Simulation summary

1. coincidence interface of Al3Sc(111) with N-terminated TiN(111), matched at 1:4 surface cells, rotated by 0°, TiN strained by -3.4% and -3.4%: r²SCAN (remark: not checked against measurements; an idealized interface; the partner is strained, as a thick film wouldn't be) work of separation for cohesive failure in the Al₃Sc, leaving its interfacial layer bonded to the other side 2.67 J m-2